Calculated properties

[r2SCAN+rVV10] α-quartz SiO2(10-10) with 7.6 vicinal silanols per nm², etch step (*O)2Si(OH)2 + H2O(g) + H2O(g) → (*O)Si(OH)3 + *OH + H2O(g) (H2O breaking the Si-O back bond, with a second H2O as the proton's relay; once the site has reacted with 1 H2O), 1.31 nm² cell: Si-O distance at the transition state (a bond that the reaction forms) = 1.74 Å, transition-state O-H distance, shorter of the two bonds made = 1.07 Å, O-H bond length at the saddle point, longer of two new bonds = 1.46 Å, O-H bond length at the saddle point, shorter of two broken bonds = 1.07 Å, O-H bond length at the saddle point, longer of two broken bonds = 1.42 Å, scissile Si–O bond length in the transition structure = 1.84 Å